DFT results

Crystal & Case & Functional & Remark & Result \\
\hline
Ca-substituted m-phase HfO$_{2}$ (P21/c) with a Ca cation fraction of 3.12% and a compensating O-vacancy fraction of 1.56% & fully relaxed, single Hf$_{31}$CaO$_{63}$ SQS & LDA & - & ⟨ε^S⟩, static relative permittivity 17.2; minimum principal value of the static relative permittivity tensor at fixed strain 14.2; intermediate principal static dielectric constant (strain-clamped) 18.0; largest eigenvalue of the static dielectric tensor at fixed strain 19.5 \\
clean Cu(111) & reaction [C6H5S]* + Ru(EtCp)2 → EtCp* + [C6H5S]Ru(EtCp) (Ru(EtCp)2 = bis(ethylcyclopentadienyl)ruthenium) at a full inhibitor layer of benzenethiol (bound by PhSH → C6H5S* + ½ H2; 5.4 per nm²), A = 1.48 nm² per cell & r2SCAN+rVV10 & not checked against measurements; a surface atom is drawn up, over an unknown barrier; an inhibitor lifts off the surface, over an unknown barrier; an unconfirmed saddle & saddle-point energy relative to the isolated reactants 2.83 eV; activation barrier relative to the adsorbed state 3.44 eV \\
180° domain wall on the (11$\bar{2}$0) plane in wurtzite AlN & armchair polarity-inversion boundary at +1% biaxial strain across the c axis & HSE06 on r2SCAN+rVV10 geometries & not checked against measurements & domain wall energy per unit area 274.7 mJ/m²; barrier to domain-wall propagation by one step, whole wall moving together 271.8 mJ/m² \\
MoBr$_{2}$(ads) → MoBr(ads) + Br(ads) on Si-terminated tetragonal MoSi$_{2}$(112) & - & rev-vdW-DF2 & this method puts whole depositions too far uphill & reaction energy for separately adsorbed reactants and products -0.04 eV \\
hydroxylated α-Al2O3(0001), with 15.3 bridging OH per nm² & band of the symmetric C-H stretch of CH3 bonded to Si (3 modes per cell) at the reacting site after the step O-H* + SiMe3(NMe2) → O-SiMe3* + HNMe2, 1.4 nm² cell & r2SCAN+rVV10 & not checked against measurements; the product may have lower forms & IR band intensity per simulation cell (electric field along the surface normal) 11 km/mol \\
polar orthorhombic (Pca21) Hf0.5Zr0.5O2 & (101) film at +1% biaxial strain, one quasi-random Hf16Zr16O64 cell, single domain, axis 1 the long one and 3 along the polarization as counted from fluorite & r2SCAN & not checked against measurements & effective piezoelectric coefficient d$_{33}$,f of a clamped film along the film normal -3.46 pm/V \\
H_i defect in amorphous In-Ga oxide, cation ratio In:Ga = 1:2 & 180-atom supercell, sample 7, E$_{F}$ at the CBM, referenced to ½H$_{2}$ & DD-PBE0 & a learned potential made the glass; the activation energy is too high, to judge by measurements & ΔE$_{f}$(min) + ΔE$_{m}$(long-range) for charge state +1 0.92 eV \\
Ti adatom on free-standing graphene with a H-passivated six-atom pore (one ring missing), one H on each of the 6 rim atoms & - & RPBE on r2SCAN+rVV10 geometries & not checked against measurements & penetration barrier through the sheet from the landing site 1.07 eV \\
dissociative electron attachment to gas-phase CoCl$_{2}$(OH$_{2}$) giving CoCl(OH$_{2}$)⁻ (a weakly bound complex of fragments) + Cl & - & CCSD(T)//ωB97X-D3(BJ) & not checked against measurements; a ground state's spin is unsure & thermodynamic threshold energy at 0 K 3.16 eV \\
Cu2O(100) with 5.6 bridging OH per nm² (a model of copper's native oxide) & reaction RuCp2 → C10H9Ru* + H* (by C-H scission; RuCp2 = bis(cyclopentadienyl)ruthenium), 1.43 nm² cell, gas at 10 Pa & transition-state theory on HSE06-D3(BJ)//r2SCAN+rVV10 & r2SCAN+rVV10 missed its lab check on sticking probabilities; a by-product's leaving isn't counted; a higher saddle may lie on the way; the product can fall back, so it assumes a further step that takes 1 s & log10 of the net turnover frequency in s⁻¹ at 150 °C, neglecting competing reactions -10.4; log10 of the net turnover frequency in s⁻¹ at 250 °C, neglecting competing reactions -8.3; log10 of the net turnover frequency in s⁻¹ at 350 °C, neglecting competing reactions -6.8; log10 of the net turnover frequency in s⁻¹ at 450 °C, neglecting competing reactions -6.3 \\
gas-phase ion-pair formation e⁻ + 4-MeC6H4NH2 → C7H7⁺ (SMILES Cc1cc[c]cc1) + NH2⁻ + e⁻ & parent molecule: 4-methylaniline & CCSD(T)//ωB97X-D3(BJ) & not checked against measurements & thermodynamic threshold energy at 0 K 11.78 eV \\
adsorbed WO$_{2}$Cl on W(110) & - & rev-vdW-DF2 & - & shortest W(adsorbate)–W(surface) bond length 2.60 angstrom; minimum adsorbate–surface O–W distance 2.03 angstrom; W-Cl bond length of the adsorbed species 2.30 angstrom; longest tungsten-oxygen bond length in the adsorbate 2.20 angstrom \\
x = 1.5 composition of a-SiOₓ modeled by Si$_{44}$O$_{66}$ & one H2 molecule, passing through a ring of 8 Si and 7 O at one periodic cell's bottleneck, centred 1.86 Å from the nearest atom of the undisturbed structure, closest contact 2.23 Å between H of the gas and O of the glass & rev-vdW-DF2 on r2SCAN+rVV10 geometries & not checked against measurements; the glass is a bond-switching model & E$_{a}$ for permeation (highest transition state on the easiest route through the glass vs. the free gas) 0.73 eV; overall diffusion barrier along the optimal minimum-energy path (MEP) through the glass, referenced to the lowest-energy site 0.87 eV \\
polar orthorhombic (Pca21) ZrO2 with Ge on 6.25% of the cation sites and uncompensated vacancies on 1.56% of the O sites & stress-free, one quasi-random Zr30Ge2O63 cell & r2SCAN+rVV10 & - & ECN of Ge 4.1; average bond distance of Ge to its bonded neighbors 1.947 angstrom; ECN of Zr 6.5; average bond distance of Zr to its bonded neighbors 2.137 angstrom; ECN of O 3.2; average bond distance of O to its bonded neighbors 2.123 angstrom \\
CH$_{3}$C(CH$_{3}$)NH on the mixed nitrogen/titanium-terminated TiN (100) surface & - & RPBE//rev-vdW-DF2 & the same calculation in rev-vdW-DF2 missed its lab check & adsorbate binding energy (negative = attractive) -0.27 eV; ΔE$_{f}$ (vs. CH$_{4}$(g), NH$_{3}$(g), H$_{2}$(g)) 3.21 eV \\
amorphous Si$_{3}$N$_{4}$, surface groups: 4.3 NH$_{2}$/nm² + 4.3 NH/nm² & HfCl4 adsorbed, A = 1.16 nm² per cell & r2SCAN+rVV10 & one patch of a glass that a learned potential made; the slab has a lower form & shortest distance from the molecule's Hf to the surface's N 2.32 angstrom; shortest distance from the molecule's Cl to the surface's H 2.37 angstrom; maximum fractional increase in the molecule's Hf-Cl bond length upon adsorption 7 %; sum of the Bader net atomic charges over the adsorbed molecule -0.20 e \\